* TiCu₂Sb (P4/mmm, No. 123), arsenic-for-antimony substitution (As_Sb), 1 out of 8: r2SCAN+D3(BJ) substitution energy -0.43 eV
* WTi2O6 (C222), Nb substituting for W, 1 in 4: PBEsol (remark: doubtful) substitution energy -2.84 eV
* V2Pt9Au (P4/mmm), Co substituting for Pt (site 4 of 4), 1 in 18: PET-OMat-S (machine-learned potential) substitution energy 0.28 eV
* Zr₃AlN (Cmcm, No. 63), tungsten-for-zirconium substitution (W_Zr) (15-fold site), 1 out of 18: r2SCAN substitution energy 1.88 eV
* stannite Cu2CdGeSe4 (I-42m), Li substituting for Cd, 1 in 4: HSE06 (remark: doubtful: it includes the strain energy of another functional's geometry) substitution energy -0.23 eV
* Pa3P4 (I-43d), Cl substituting for P, 1 in 16: OFR2 (remark: doubtful: it includes the strain energy of another functional's geometry) substitution energy 0.15 eV
* ZnTe (Pmmn, No. 59), cadmium-for-zinc substitution (Cd_Zn) (site 1 of 2), 1 out of 12: PBEsol substitution energy 0.13 eV
* Ta₂NbMoS₈ (Pmm2, No. 25), bromine-for-sulfur substitution (Br_S) (next to 2 Mo and 1 Ta), 1 out of 16: r2SCAN (remark: doubtful: it includes the strain energy of another functional's geometry) substitution energy -0.10 eV